formula; space group; system; theory; remark; surface energy γ [J/m2]
Mo-Co-Ni compound MoCo3Ni4; I4/mmm; (100) surface, film 6.9 angstroms in thickness; PBEsol; doubtful; 2.85
ScFeC2 (scandium iron carbide); P4/nmm; (100) surface, film 5.0 angstroms in thickness; SevenNet-0 (machine-learned potential); -; 1.87
Ti4CrGe3 (titanium chromium germanide); I4/mcm; (101) surface, film 4.4 angstroms in thickness; PBEsol; -; 2.04
MgHg2Zn2Se5; I-4m2; (100) surface, 6.2 Å film; MS-B86bl; doubtful: it includes the strain energy of another functional's geometry; 0.22
Sc3BC3; P4/mmm; (110) surface, film 7.0 angstroms in thickness; r2SCAN+rVV10; -; 1.45
Cs3Au2Br (cesium gold bromide); P4/mmm; (101) surface, film 8.0 angstroms in thickness; PET-OMAD-S+D3(BJ) (machine-learned potential); -; 0.56
YCoGe2 (yttrium cobalt germanide); Cmcm; (001) surface, film 8.2 angstroms in thickness; r²SCAN; doubtful: it includes the strain energy of another functional's geometry; 1.20
Sc-Pd-Zn compound Sc5Pd4Zn; P4/mmm; (110) surface, film 9.2 angstroms in thickness; r2SCAN+rVV10; doubtful: it includes the strain energy of another functional's geometry; 1.51